r2SCAN gives Si on Al's site at the I2 stacking fault on (0001) in AlN in P63mc (charge +1) (remark: not checked against measurements) a dopant segregation energy at the site closest to the fault plane, taken from the side of the polar fault with the lower dopant energy, negative values meaning segregation is favored of 0.284 eV and a dopant segregation energy at the most favorable site near the fault, taken from the side of the polar fault with the lower dopant energy, negative values meaning segregation is favored of 0.007 eV.
r2SCAN+rVV10 on rescaled rev-vdW-DF2 geometries gives the hexagonal MoSi2(10-11) surface (Si-terminated) containing one Cl-on-Mo point defect at a depth of 1.7 Å (structural relaxation displaces chlorine from the site) (remark: the same calculation in rev-vdW-DF2 missed its lab check on pure metals; a host atom moved far off its site; metastable, as a structure with a displaced host atom lies lower; reference state: a host atom moved far off its site) a solute segregation energy (zero at the corresponding site 4.6 Å deep, negative where this site is more stable) of -3.80 eV.
rev-vdW-DF2 predicts that Co in place of one Al atom 2.4 Å below the Al(111) surface (remark: this method missed its lab check on pure metals; a lower magnetic state may have been missed; reference state: a lower magnetic state may have been missed) has a solute segregation energy (zero at the corresponding site 4.7 Å deep, negative where this site is more stable) of 0.13 eV.
PBEsol on r2SCAN geometries gives Ge substituting for Ir at an intrinsic stacking fault (ISF) on (111) in cubic Ir in Fm-3m (remark: not checked against measurements) a segregation energy at the site closest to the fault plane (negative = bound) of -0.260 eV.
RPBE on rescaled rev-vdW-DF2 geometries gives I in place of one Ti atom in the top plane of the Si/Ti-terminated C54-TiSi2(131) surface (axes a < b < c, I relaxes off the site) (remark: the same calculation in rev-vdW-DF2 missed its lab check on pure metals; metastable, as the impurity lies lower away from the site; reference state: metastable, as a structure with a displaced host atom lies lower) a solute segregation energy (zero at the corresponding site 4.6 Å deep, negative where this site is more stable) of -6.05 eV.
PBEsol on r2SCAN geometries gives substitutional Sb on the As sublattice at an anti-phase boundary on (110) in cubic InAs in F-43m (after shear displacement parallel to the boundary plane, starting from the ideal structure, defect charge q = 0) (remark: not checked against measurements; the reference site may not be converged) a segregation energy at the site closest to the fault plane (negative = bound) of -0.159 eV.
r2SCAN+rVV10 on rescaled rev-vdW-DF2 geometries gives the S_Ni substitutional defect in the first atomic layer of the Ni-terminated δ-Ni2Si(100) surface (indexed with b < a < c, S off-site after relaxation) (remark: the same calculation in rev-vdW-DF2 missed its lab check on pure metals; run without spin, though it may be magnetic; metastable, as the impurity lies lower away from the site) a solute segregation energy (zero at the corresponding site 4.4 Å deep, negative where this site is more stable) of -4.13 eV.
r2SCAN predicts that Bi solute atom at an Mo lattice site, coherent TB on (112), in cubic Mo in Im-3m (remark: not checked against measurements) has a segregation energy at the site closest to the fault plane (negative = bound) of -0.415 eV.
PBEsol on rescaled r2SCAN geometries (VASP) gives Te on Si's site at the stacking fault (4,1) on (0001) in SiC in P63mc (4H polytype, Zhdanov numbers counted towards the Si face, charge 0) (remark: not checked against measurements) a ΔE_seg = E(site nearest fault plane) − E(bulk hexagonal site) of -0.298 eV and a segregation energy at the most stable site near the fault (relative to the bulk hexagonal site, negative if bound) of -0.340 eV.
r2SCAN predicts that Co on Al's site at the antiphase boundary on (110) in RhAl in Pm-3m (with a shift of 1/2[1-11], after sliding sideways from the ideal structure) (remark: not checked against measurements) has a segregation energy at the site closest to the fault plane (negative = bound) of 0.331 eV and a segregation energy at the lowest-energy site near the fault (negative = bound) of 0.217 eV.
BEEF-vdW on rescaled rev-vdW-DF2 geometries predicts that H in place of one Si atom in the top plane of the Co/Si-terminated CoSi(100) surface (H sits at the side of the vacancy, whose formation is included) (remark: the same calculation in rev-vdW-DF2 missed its lab check on pure metals; run without spin, though it may be magnetic) has a solute segregation energy (zero at the corresponding site 4.4 Å deep, negative where this site is more stable) of -0.57 eV.
RPBE on r2SCAN geometries gives Cu substituting for Rh at an intrinsic stacking fault (ISF) on (111) in cubic Rh in Fm-3m (remark: not checked against measurements) a segregation energy at the site closest to the fault plane (negative = bound) of -0.121 eV.
r2SCAN gives V_Ta at the (112) CTB (coherent twin boundary) in cubic Ta in Im-3m (after a lateral shift from the ideal structure) (remark: not checked against measurements; the reference site may not be converged; may be too low, as whole planes slid) a segregation energy at the site closest to the fault plane (negative = bound) of 0.004 eV and a segregation energy at the lowest-energy site near the fault (negative = bound) of -0.383 eV.
PBEsol on rescaled r2SCAN geometries (VASP) predicts that Ga solute atom at an Si lattice site, coherent TB on (111), in cubic Si in Fd-3m (q = -1) (remark: not checked against measurements) has a segregation energy at the site closest to the fault plane (negative = bound) of -0.021 eV.
HSE06 on r2SCAN geometries (VASP) predicts that Mg substituting for In at an intrinsic stacking fault (ISF) on (111) in cubic InSb in F-43m (q = -1) (remark: not checked against measurements; uncertain by about 0.005 eV from the potential step across the fault) has a dopant segregation energy at the site closest to the fault plane, taken from the side of the polar fault with the lower dopant energy, negative values meaning segregation is favored of -0.003 eV and a dopant segregation energy at the most favorable site near the fault, taken from the side of the polar fault with the lower dopant energy, negative values meaning segregation is favored of -0.012 eV.
PBEsol on r2SCAN geometries predicts that Nb on Ti's site at the coherent twin boundary through the cations on (111) in TiN in Fm-3m (remark: not checked against measurements) has a segregation energy at the site closest to the fault plane (negative = bound) of -0.496 eV.
r2SCAN (VASP) predicts that interstitial Na at the I3 (T2) stacking fault on (0001) in hexagonal Ge in P6_3/mmc (q = +1) (remark: not checked against measurements) has an energy of segregation to the preferred site within or next to the fault (negative when segregation is favored) of 0.016 eV.
RPBE on r2SCAN geometries gives Ge_Cu at the unstable stacking fault along the 1/6[11-2] slip path on (111) in cubic Cu in Fm-3m (remark: not checked against measurements) a segregation energy at the site closest to the fault plane (negative = bound) of -0.073 eV.
HSE06 on r2SCAN geometries (VASP) predicts that substitutional Si on the Ga sublattice at an anti-phase boundary on (110) in cubic GaAs in F-43m (after shear displacement parallel to the boundary plane, starting from the ideal structure, defect charge q = +1) (remark: not checked against measurements; the reference site may not be converged) has a segregation energy at the site closest to the fault plane (negative = bound) of -0.215 eV.
r2SCAN+rVV10 on rescaled rev-vdW-DF2 geometries gives Ir in place of one Ru atom 1.3 Å below the Al-terminated RuAl(100) surface (remark: the same calculation in rev-vdW-DF2 missed its lab check on pure metals; reference state: run without spin, though it may be magnetic) a solute segregation energy (zero at the corresponding site 4.3 Å deep, negative where this site is more stable) of 0.25 eV.
PBEsol on r2SCAN geometries gives Os on Ru's site at the top of the slip by 1/3[1-100] on (0001) in Ru in P63/mmc (remark: not checked against measurements) a segregation energy at the site closest to the fault plane (negative = bound) of 0.060 eV and a segregation energy at the lowest-energy site near the fault (negative = bound) of -0.013 eV.
PBEsol on r2SCAN geometries gives Mg on In's site at the antiphase boundary on (110) in InP in F-43m (after sliding sideways from the ideal structure, charge -1) (remark: not checked against measurements; the reference site may not be converged) a segregation energy at the site closest to the fault plane (negative = bound) of 0.415 eV and a segregation energy at the lowest-energy site near the fault (negative = bound) of -0.067 eV.
RPBE on r2SCAN geometries gives Li_Hf at the (0001) I2 stacking fault in hexagonal Hf in P6_3/mmc (remark: not checked against measurements) a segregation energy at the site closest to the fault plane (negative = bound) of -0.084 eV.
PBEsol on r2SCAN geometries gives interstitial Li at the antiphase boundary on (110) in AlAs in F-43m (after sliding sideways from the ideal structure, charge +1) (remark: not checked against measurements) a segregation energy at the lowest-energy site in the fault (negative = bound) of 0.063 eV and a segregation energy at the lowest-energy site near the fault (negative = bound) of -0.013 eV.
r2SCAN gives germanium on the scandium sublattice at an SISF on (111) in cubic Al3Sc in Pm-3m (displacement vector 1/3[-1-12]) (remark: not checked against measurements) a segregation energy at the site closest to the fault plane (negative = bound) of -0.422 eV and a Δγ per 1% of sites (dilute random solution estimate) of -7.8 mJ/m².
BEEF-vdW on rescaled rev-vdW-DF2 geometries gives Pd(100) with one Pd atom 1.9 Å below the surface replaced by Ni (remark: the same calculation in rev-vdW-DF2 missed its lab check on pure metals; reference state: magnetic, but relaxed without spin) a solute segregation energy (zero at the corresponding site 3.9 Å deep, negative where this site is more stable) of 0.06 eV.
HSE06 on r2SCAN geometries gives vacancy on the Te sublattice at the (111) intrinsic SF in cubic ZnTe in F-43m (q = 0) (remark: not checked against measurements; a lower structure may be missing) a segregation energy at the site closest to the fault plane (negative = bound) of -0.002 eV.
BEEF-vdW on rescaled rev-vdW-DF2 geometries gives the (0001) face of titanium with one molybdenum atom incorporated substitutionally in its first atomic layer (remark: the same calculation in rev-vdW-DF2 missed its lab check on pure metals; magnetic, but relaxed without spin; reference state: run without spin, though it may be magnetic) a solute segregation energy (zero at the corresponding site 4.5 Å deep, negative where this site is more stable) of -0.22 eV.
PBEsol on rescaled r2SCAN geometries (VASP) predicts that In solute atom at an B lattice site, coherent TB on (111), in cubic BP in F-43m (rotation twin, q = 0) (remark: not checked against measurements) has a segregation energy at the site closest to the fault plane (negative = bound) of -0.181 eV.
PBEsol on r2SCAN geometries predicts that H_i at the I2 fault lying in the (0001) plane in hexagonal InN in P6_3mc (q = +1) (remark: not checked against measurements) has a minimum segregation energy over sites in the planar fault, for the side of the polar fault on which the defect has the lower energy, negative if bound to the fault of 0.004 eV and a dopant segregation energy at the most favorable site near the fault, taken from the side of the polar fault with the lower dopant energy, negative values meaning segregation is favored of -0.014 eV.
HSE06 on r2SCAN geometries (VASP) gives As substituting for Al at an intrinsic stacking fault (ISF) on (111) in cubic AlSb in F-43m (q = 0) (remark: not checked against measurements) a segregation energy at the site closest to the fault plane (negative = bound) of -0.116 eV.
PBEsol on r2SCAN geometries predicts that Se_Au at the unstable stacking fault along the 1/6[11-2] slip path on (111) in cubic Au in Fm-3m (remark: not checked against measurements) has a segregation energy at the site closest to the fault plane (negative = bound) of -0.056 eV.